First-principles data

gaseous B(CO), name: carbonylboron; binary-encounter-Bethe (BEB) theory on Hartree-Fock orbitals with an ωB97M-V threshold (remark: not checked against measurements); maximum total EI cross section 4.58 Å²; peak position of the electron-impact ionization cross section 80 eV
gaseous CBr2I2, name: dibromodiiodomethane; binary-encounter-Bethe (BEB) theory on Hartree-Fock orbitals with an ωB97M-V threshold (remark: not checked against measurements); maximum total EI cross section 19.4 Å²; peak position of the electron-impact ionization cross section 60 eV
gaseous Ti(NH3), name: amminetitanium; binary-encounter-Bethe (BEB) theory on Hartree-Fock orbitals with an ωB97M-V threshold (remark: not checked against measurements; Hartree-Fock's electronic state may differ from DFT's); maximum total EI cross section 9.79 Å²; peak position of the electron-impact ionization cross section 40 eV
gaseous MnMe(CO), name: carbonyl(methyl)manganese; binary-encounter-Bethe (BEB) theory on Hartree-Fock orbitals with an ωB97M-V threshold (remark: not checked against measurements; Hartree-Fock's electronic state may differ from DFT's; a structure keeps a stray imaginary mode); maximum total EI cross section 9.17 Å²; peak position of the electron-impact ionization cross section 82 eV
gaseous Hf(NH2)4, name: tetraamidohafnium; binary-encounter-Bethe (BEB) theory on Hartree-Fock orbitals with an ωB97M-V threshold (remark: not checked against measurements; Hartree-Fock's electronic state may differ from DFT's); maximum total EI cross section 15.0 Å²; peak position of the electron-impact ionization cross section 76 eV
gaseous CF3CH2OH, name: 2,2,2-trifluoroethanol; binary-encounter-Bethe (BEB) theory on Hartree-Fock orbitals with an ωB97M-V threshold; maximum total EI cross section 8.03 Å²
gaseous RhH(PF3), name: hydrido(trifluorophosphine)rhodium; binary-encounter-Bethe (BEB) theory on Hartree-Fock orbitals with an ωB97M-V threshold (remark: not checked against measurements; Hartree-Fock's electronic state may differ from DFT's); maximum total EI cross section 11.4 Å²; peak position of the electron-impact ionization cross section 94 eV
gaseous SeO2F, name: fluorodioxoselenium; binary-encounter-Bethe (BEB) theory on Hartree-Fock orbitals with an ωB97M-V threshold (remark: not checked against measurements; its ionization threshold is unsure); maximum total EI cross section 6.07 Å²; peak position of the electron-impact ionization cross section 104 eV
gaseous cyclopentanone; binary-encounter-Bethe (BEB) theory on Hartree-Fock orbitals with an ωB97M-V threshold; maximum total EI cross section 12.6 Å²
gaseous Y(OH)3, name: trihydroxoyttrium; binary-encounter-Bethe (BEB) theory on Hartree-Fock orbitals with an ωB97M-V threshold (remark: not checked against measurements; Hartree-Fock's electronic state may differ from DFT's); maximum total EI cross section 9.85 Å²; peak position of the electron-impact ionization cross section 90 eV
gaseous NiOBr, name: bromooxonickel; binary-encounter-Bethe (BEB) theory on Hartree-Fock orbitals with an ωB97M-V threshold (remark: not checked against measurements; its ionization threshold is unsure; Hartree-Fock's electronic state may differ from DFT's); maximum total EI cross section 7.92 Å²; peak position of the electron-impact ionization cross section 76 eV
gaseous Ta(NtBu)(NH2)3, name: triamido(tert-butylimido)tantalum; binary-encounter-Bethe (BEB) theory on Hartree-Fock orbitals with an ωB97M-V threshold (remark: not checked against measurements; Hartree-Fock's electronic state may differ from DFT's); maximum total EI cross section 25.3 Å²; peak position of the electron-impact ionization cross section 76 eV
gaseous SiMe3(Me-amd), name: (N,N'-dimethylacetamidinato)trimethylsilane; binary-encounter-Bethe (BEB) theory on Hartree-Fock orbitals with an ωB97M-V threshold (remark: not checked against measurements); maximum total EI cross section 26.0 Å²; peak position of the electron-impact ionization cross section 74 eV
gaseous YCl3(OH2), name: aquatrichloroyttrium; binary-encounter-Bethe (BEB) theory on Hartree-Fock orbitals with an ωB97M-V threshold (remark: not checked against measurements; Hartree-Fock's electronic state may differ from DFT's); maximum total EI cross section 15.4 Å²; peak position of the electron-impact ionization cross section 72 eV
gaseous RuF3Cl, name: chlorotrifluororuthenium; binary-encounter-Bethe (BEB) theory on Hartree-Fock orbitals with an ωB97M-V threshold (remark: not checked against measurements; its ionization threshold is unsure; Hartree-Fock's electronic state may differ from DFT's; a ground state's spin is unsure); maximum total EI cross section 8.95 Å²; peak position of the electron-impact ionization cross section 104 eV
gaseous Ag(C2H4), name: (ethylene)silver; binary-encounter-Bethe (BEB) theory on Hartree-Fock orbitals with an ωB97M-V threshold (remark: not checked against measurements; Hartree-Fock's electronic state may differ from DFT's); maximum total EI cross section 10.6 Å²; peak position of the electron-impact ionization cross section 71 eV
gaseous SnCl3(O2CH), name: trichloro(formato)tin; binary-encounter-Bethe (BEB) theory on Hartree-Fock orbitals with an ωB97M-V threshold (remark: not checked against measurements); maximum total EI cross section 15.6 Å²; peak position of the electron-impact ionization cross section 78 eV
gaseous S(OH)2, name: dihydroxosulfur; binary-encounter-Bethe (BEB) theory on Hartree-Fock orbitals with an ωB97M-V threshold (remark: not checked against measurements); maximum total EI cross section 6.72 Å²; peak position of the electron-impact ionization cross section 84 eV
gaseous GeMeI2, name: diiodo(methyl)germanium; binary-encounter-Bethe (BEB) theory on Hartree-Fock orbitals with an ωB97M-V threshold (remark: not checked against measurements); maximum total EI cross section 16.8 Å²; peak position of the electron-impact ionization cross section 56 eV
gaseous AsO(OH), name: hydroxooxoarsenic; binary-encounter-Bethe (BEB) theory on Hartree-Fock orbitals with an ωB97M-V threshold (remark: not checked against measurements); maximum total EI cross section 6.22 Å²; peak position of the electron-impact ionization cross section 86 eV
gaseous Nb(OEt)4, name: tetraethoxoniobium; binary-encounter-Bethe (BEB) theory on Hartree-Fock orbitals with an ωB97M-V threshold (remark: not checked against measurements; Hartree-Fock's electronic state may differ from DFT's); maximum total EI cross section 31.0 Å²; peak position of the electron-impact ionization cross section 83 eV
gaseous SiH2FCl, name: chlorofluorosilane; binary-encounter-Bethe (BEB) theory on Hartree-Fock orbitals with an ωB97M-V threshold; maximum total EI cross section 7.11 Å²
gaseous SiMe3Br, name: bromotrimethylsilane; binary-encounter-Bethe (BEB) theory on Hartree-Fock orbitals with an ωB97M-V threshold (remark: not checked against measurements); maximum total EI cross section 15.9 Å²; peak position of the electron-impact ionization cross section 68 eV
gaseous Ge(OH)(Me-amd), name: (N,N'-dimethylacetamidinato)(hydroxo)germanium; binary-encounter-Bethe (BEB) theory on Hartree-Fock orbitals with an ωB97M-V threshold (remark: not checked against measurements); maximum total EI cross section 18.7 Å²; peak position of the electron-impact ionization cross section 76 eV